Formula	Functional	Remark	Activation barrier relative to the adsorbed reactant [eV]
CC(O)CHCO* fragmentation step giving CHC(C)O* + CO* on an Rh(211) slab	r2SCAN+rVV10//rev-vdW-DF2	the same calculation in rev-vdW-DF2 missed its lab check; the slab's lower magnetic state isn't used	0.61